First-principles data

We ran HSE on the Y_{Ti} defect in tetragonal BaTiO3 in P4mm, No. 99 (μi = μi(pure element) for every species) (remark: the perfect host is probably unstable at 0 K; a hybrid suits this metal reservoir poorly; not checked against measurements) and found that its formation energy at the VBM for charge state +1 is 1.59 eV.
We ran r²SCAN with HSE06 band edges on the Ti_{Mg} defect in MgAl2O4 spinel (at the chemical-potential limit giving the lowest formation energy, Δμ(Ti) = -1.02 eV, Δμ(Mg) = -1.63 eV (elemental references)) (remark: not checked against measurements) and found that its formation energy at the VBM for charge state +2 is -7.54 eV, its formation energy at the VBM for charge state +1 is -3.63 eV, its formation energy at the VBM for charge state 0 is 1.78 eV and its formation energy with the Fermi level at midgap is -0.36 eV.
When the Pt_{In} defect in InAl3P4 in P-43m, No. 215 (alloy with ordered site occupancies, growth conditions best suited to forming the defect, μ_Pt − μ_Pt(elemental) = -1.34 eV, μ_In − μ_In(elemental) = -0.24 eV) is calculated with r²SCAN with HSE06 band edges (remark: an unsure finite-size correction; not checked against measurements), the formation energy at the VBM for charge state -3 is 8.74 eV.
When the Y_{Al} defect in luzonite-type Ga3AlAs4 (alloy with ordered site occupancies, growth conditions best suited to forming the defect, μ_Y − μ_Y(elemental) = -2.73 eV, μ_Al − μ_Al(elemental) = -0.34 eV) is calculated with r²SCAN with HSE06 band edges (remark: the defect may not keep this charge in a larger cell; not checked against measurements), the formation energy at the VBM for charge state +1 is 2.88 eV and the formation energy at the VBM for charge state -1 is 4.67 eV.